Simulation summary

PBEsol gives orthorhombic Ru3Co (Imm2) an atomic volume of 12.6 Å^3/atom.

EAM (force field) gives Ti3Ta2Al11 (P4mm) an atomic volume of 16.9 Å^3/atom.